We ran HSE06 on r2SCAN geometries on an O atom (bonded to 2 In, 1 Ga and 1 Zn; 3.29 Å from the defect) at an O vacancy with one H 2.3 Å away (charge -1; as H on metal; the missing O was bonded to 2 In and 2 Zn; the metals nearest to the vacant site are Zn at 1.6 Å, In at 1.8 Å, Zn at 1.9 Å, In at 2.3 Å and Ga at 3.4 Å) in amorphous InGaZnO4 (cooled at 270 K/ps) (remark: such values missed their lab check; a learned potential made the glass; it may ionize in a larger cell; metals trap two of the electrons, and in HSE06 such forms are almost never as stable as charge +1) and found that its quadrupole coupling C_Q of ¹⁷O is -2.13 MHz.

We ran r²SCAN on B on Si's site next to Se on Si's site in diamond cubic Si in Fd-3m (in its lowest form at each charge) and found that its lowest principal value of the elastic dipole (positive if it expands the crystal) (charge 0) is -7.8 eV, its middle principal value of the elastic dipole (positive if it expands the crystal) (charge 0) is -7.8 eV and its highest principal value of the elastic dipole (positive if it expands the crystal) (charge 0) is -3.9 eV.

We ran RPBE//r2SCAN+rVV10 on the reaction Ga(CH3)3(g) → Ga(CH3)2* + CH3* (dissociative adsorption; Ga(CH3)2 goes to the As atom and CH3 to the Ga atom) at two bonded surface atoms (bare Ga and bare As) on bare GaAs (110) slab subjected to −3.0% in-plane strain (1.27 nm² supercell) (remark: not checked against measurements) and found that its adsorption energy before reaction (negative if bound) is 0.32 eV and its reaction energy (from the separated reactants to the product) is 0.03 eV.

We ran r²SCAN on an O atom (bonded to 2 Ga and 1 Zn at 1.84 to 1.94 Å) in amorphous In-Ga-Zn-O (In:Ga:Zn = 1:4:1) (quenched structure 8, no defects) (remark: such values missed their lab check; a learned potential made the glass) and found that its quadrupole coupling C_Q of ¹⁷O is 5.37 MHz and its field-gradient asymmetry η is 0.48.

When randomly placed Ar atoms on Sc sites in Al3Sc in Pm-3m (2.9 per 100 lattice sites, or 12% of the Sc sites, atoms at rest, averaged over directions) is calculated with r2SCAN + Kubo-Greenwood on PBEsol geometries, the residual resistivity is 25.7 μΩ cm and the residual resistivity per defect concentration is 8.9 μΩ cm per % of sites.

We ran optB88-vdW//rev-vdW-DF2 on the reaction MoOF4* → MoOF3* + F* on Mo(110) precovered with 14.3 Zn per nm² (1.12 nm² cell) (remark: the same calculation in rev-vdW-DF2 missed its lab check on clean surfaces' barriers; DFT didn't follow the whole path) and found that its activation barrier from the adsorbed reactant is 0.67 eV and its energy of the transition state relative to the gas-phase reactant is -0.73 eV.

We ran PBEsol on HSE06 geometries on a Se atom occupying an O lattice site (SeO) in bixbyite In₂O₃ (charge +1, spin 1/2, about C1 symmetry, nucleus: In with 6 O at 2.16 to 2.22 Å, 3.44 Å from the atom with the most spin) (remark: this charge is never the stable one; the isotropic part lacks core polarization) and found that its isotropic ¹¹⁵In hyperfine coupling a is -49.3 MHz and its axial ¹¹⁵In hyperfine coupling b (A∥ = a + 2b) is -0.96 MHz.

When one impact of a neutral 35 eV Ar atom on rearranged a-Si₃N₄ + F + NH system (incidence angle 0° from the normal, aiming point displaced 0.1 Å from the centre of the widest gap between the outermost atoms, closest approach of the incident line 0.24 Å to H 1.7 Å down and 0.37 Å to N 2.5 Å down from the top, substrate temperature 0 K, depths taken below the uppermost host atom, with negative values above it) is calculated with r2SCAN molecular dynamics (remark: the slab is thin for this impact; one trajectory, not a mean; a learned potential made the glass), the depth of the projectile (at 32.4 fs) is 1.95 Å, the depth of the projectile (at 44.7 fs) is 2.49 Å, the depth of the projectile (at 80.7 fs) is 3.03 Å, the depth of the projectile (at 142.8 fs) is 1.41 Å, the depth of the projectile (at 193.9 fs) is -0.38 Å and the depth of the projectile (at 227.1 fs) is -1.56 Å.

When the reaction Ir(cod)(Cp)* → Ir(cyclo[CCH2CH2CHCHCH2CH2CH])(Cp)* + H* on Ir(111) precovered with 5.6 NH per nm² (1.61 nm² cell, cod: 1,5-cyclooctadiene) is calculated with rev-vdW-DF2 (remark: this method missed its lab check on clean surfaces' barriers; the layer has a lower arrangement that the search missed; the layer rearranges into a higher form than its reference, and a lower one may exist; the search may have missed a lower arrangement of the layer; it binds differently on the clean surface), the energy of the transition state less that on the clean surface, both relative to the gas is 1.18 eV.

When the amorphous phase of Ni₃₆Al₂₄N₄₀ (melt-quenched, ferromagnetic initial moments) is calculated with PBEsol (remark: some light atoms bonded to each other; its elements have begun to separate, so it may depend on the cell's size; not fully relaxed; a learned potential made the glass), the mean size of an atom's magnetic moment is 0.01 μB and the largest size of an atom's magnetic moment is 0.44 μB.

When WO₂(NH₂)Cl + NH₃ → WO₂(NH₂)₂ + HCl (gas-phase protonolysis) is calculated with ωB97X-D3(BJ), the W-Cl distance (reacting bond in the first reactant) is 2.28 Å, the W-Cl Mayer bond order (reacting bond in the first reactant) is 1.04, the Hirshfeld charge on the W in the first reactant is 0.80 e, the H-N distance (reacting bond in the second reactant) is 1.01 Å and the H-N Mayer bond order (reacting bond in the second reactant) is 1.00.

When the aqueous reaction [MoO₃(OH)]⁻ + C₇H₆O₃ → [MoO₂(C₇H₄O₃)(OH)(H₂O)]⁻ (ligand, in any protonation state: salicylate) is calculated with ωB97M-V/SMD//B3LYP-D4 with 12 explicit outer waters plus a DLPNO-CCSD(T) correction found without them (remark: not checked against measurements, and ωB97M-V/SMD's mean absolute error on binding constants is 2.5 log units), the log10 of the equilibrium constant at 25 °C is 1.3.

We ran HSE06-D3(BJ)//r2SCAN+rVV10 on the reaction O-H* + (O)2Zr(NMe2)2* → (O)3Zr(NMe2)* + HNMe2 (later ligand exchange; following O-H* + Zr(NMe2)4 → O-Zr(NMe2)3* + HNMe2 and then O-H* + O-Zr(NMe2)3* → (O)2Zr(NMe2)2* + HNMe2; the grafted Zr is bonded to three O of the surface) on (001) surface of monoclinic HfO₂, hydroxylated with 7.6 bridging OH per nm² (cell area 1.06 nm²) (remark: may be largely strain) and found that its computed gap of the thin slab with its surface states (after the step, with any gaseous product gone) is 3.92 eV, its highest occupied level of the slab (after the step, with any gaseous product gone, relative to vacuum) is -5.84 eV and its lowest unoccupied level of the slab (after the step, with any gaseous product gone, relative to vacuum) is -1.91 eV.

When a shorted capacitor of tetragonal (P4mm) PbTiO3 (001) between Au(001) electrodes (17 cation planes thick, ending in TiO2, fcc Au strained to fit the film, abrupt single-domain model, at the interface that the polarization points toward) is calculated with r2SCAN+rVV10 (remark: not checked against measurements; the electrode is strained by up to 5.7%), the distance from the film's outermost cations to the electrode's first plane is 2.42 Å, the buckling of the electrode's first plane is 0.00 Å, the Bader charge of the nearer half of the electrode is -1.81 e/nm², the mean Bader charge of the film's outermost O is -1.20 e and the greatest height of the film's O beyond its outermost cations is -0.34 Å.

When Pca2₁ HfO₂ with Y on 6.25% and Nb on 6.25% of the cation sites ((001) film, εxx = εyy = 0%, single SQS cell (Hf₂₈Y₂Nb₂O₆₄)) is calculated with PBEsol (remark: not checked against measurements), the computed band gap (counting any defect levels) is 3.1 eV.

When the reaction Si2Cl6* → 2 SiCl3* on Co/Si-terminated CoSi(100) precovered with 0.6 iPr-dad per nm² (1.56 nm² cell, iPr-dad: 1,4-diisopropyl-1,4-diazabutadiene) is calculated with harmonic transition-state theory on RPBE//rev-vdW-DF2 (remark: an adsorbed state may be short-lived; the saddle is mainly another motion than the bond's breaking; may be too fast, as any rise to the separated fragments isn't counted; further bonds break past the saddle; the reactant is unbound in this method, so this means little), the log10 of the forward rate constant in s⁻¹ (200 °C) is 9.6, the log10 of the forward rate constant in s⁻¹ (300 °C) is 10.2 and the log10 of the forward rate constant in s⁻¹ (400 °C) is 10.7.

When dissolved In in WN in Pm-3m (rich limits set by the pure elements or spontaneous vacancies, ignoring other compounds) is calculated with r²SCAN (remark: not checked against measurements), the equilibrium activation energy of diffusion as an interstitial, from its most stable site (W-rich) is 6.23 eV and the equilibrium activation energy of diffusion as an interstitial, from its most stable site (N-rich) is 7.19 eV.

When the surface step Ru(acac)3* → Ru(CH₃C(O)CHC(CH₂)O)(acac)2* + H* on a slab of Ru(0001) carrying 5.0 preadsorbed CH₃ per nm² (1.59 nm² cell, acac: acetylacetonate) is calculated with RPBE//rev-vdW-DF2, the energy of the transition state less that on the clean surface, both relative to the gas is 2.18 eV.

We ran PBEsol ΔSCF on r2SCAN+rVV10 geometries on an O atom (in C4H13N2O3Si; bonded to H and O; accepting an H bond from O, donating an H bond to O) of the adsorbed product of the step O-SiH(NMe2)2* + O3 → O-SiH(NMe2)(NMeCH2-OOOH)* (earlier: SiH(NMe2)3 binds at O-H and loses NMe2 as HNMe2) on α-cristobalite SiO₂(101) surface with 4.9 single silanol groups per nm² (at a coverage of 0.61/nm²) (remark: its lab check passed, but had no case like this; the product may have lower forms; less sure, as electrons probably drifted into a level that the hole pulls down) and found that its core-level O 1s binding energy (from the vacuum level of the adsorbate-free surface, calibrated to one measured line) is 539.32 eV and its core-level O 1s binding-energy shift (relative to the substrate's own line) is 1.38 eV.

We ran HSE06 at r2SCAN's lattice on Al on Y's site next to F on O's site in cubic Y2O3 in Ia-3 (charge 0, C1 symmetry) and found that its mean distance from Al to 4 O neighbours (for the defect's Al) is 1.853 Å and its mean distance from F to 2 Y neighbours (for the defect's F) is 2.274 Å.

We ran RPBE on r2SCAN geometries on palladium in place of an zirconium atom in amorphous Ru₅₀Zr₅₀ (mean value over the sites sampled) (remark: not checked against measurements; a learned potential made the glass; some hops end in hardly any well; only 1 site gave a value; sites were chosen for an easy hop of the host's atom) and found that its barrier to hop into a neighbouring Zr vacancy is 0.38 eV.

When Ag on Zn's site next to F on O's site in wurtzite ZnO in P63mc (in its lowest form at each charge) is calculated with DD-r2SCAN (remark: not checked against measurements), the relaxation volume (charge +1, Fermi level at the valence band top) is 10.6 Å³, the relaxation volume (charge +1, Fermi level at the conduction band bottom) is 13.1 Å³, the slope of the formation energy with tensile biaxial strain in the (001) plane (charge +1, Fermi level at the valence band top) is -190 meV/%, the slope of the formation energy with tensile strain under uniaxial stress along [100] (charge +1, Fermi level at the valence band top, minimum over orientations) is -81 meV/% and the slope of the formation energy with tensile strain under uniaxial stress along [100] (charge +1, Fermi level at the valence band top, maximum over orientations) is -38 meV/%.

When a Nb atom occupying a Ge lattice site (NbGe) in alpha-quartz GeO₂ is calculated with DD-RSH-CAM (remark: less sure for a partly filled d or f shell; the host's gap may be too wide; this method missed its lab check), the transition level above valence band (+1/0) is 6.55 eV, the transition level below conduction band (+1/0) is 1.83 eV, the transition level above valence band (0/-1) is 7.40 eV and the transition level below conduction band (0/-1) is 0.98 eV.

When the complex formed by a N atom occupying a C lattice site and a S atom occupying a C lattice site (NC–SC) in 4H-SiC (4H polytype, charge 0, spin 1/2, on the hexagonal site of C and the quasi-cubic site of C, about Cs symmetry, nucleus: S with 4 Si at 2.15 to 2.46 Å, part of the defect, 2.33 Å from the atom with the most spin) is calculated with HSE06 (remark: probably depends on the cell's size), the quadrupole coupling eQVzz/h of ³³S is 7.92 MHz, the field-gradient asymmetry η is 0.64, the net spin on the atom (in its Voronoi cell) is 0.021 electrons, the net s spin on the atom (in its PAW sphere) is 0.006 electrons, the net p spin on the atom (in its PAW sphere) is 0.010 electrons and the net d spin on the atom (in its PAW sphere) is 0.001 electrons.